Calculated properties

[DFT (r2SCAN)] ordered ZnS0.5Se0.5 [No. 115]: frequency of the lowest Γ-point optical mode (negative values denote imaginary frequencies) = 81.67 1/cm, ε∞ (isotropic average) = 5.907, polarization-averaged long-wavelength refractive index = 2.430
[DFT (PBE)] willemite-II Si3N4 [No. 220], +1% biaxial strain in the (001) plane: D_calc = 3.379 g/cm³, mean nearest-neighbour distance = 1.760 Å, shortest N nearest-neighbour distance = 1.760 Å, longest center-to-vertex distance in the N coordination polyhedron = 1.764 Å, out-of-plane strain ε⊥ for the (001) orientation = -1.019 % [lab value: unstrained Si3N4 (phase not stated): density 3.2 g/cm³ (fiber)]
[DFT (r2SCAN)] AgAl [No. 12]: DOS within ~0.2 eV of EF = 0.210 states/eV per atom
[PBE0] ordered Mg0.75Zn0.25SiN2 [No. 1]: calculated VBM–CBM gap = 5.95 eV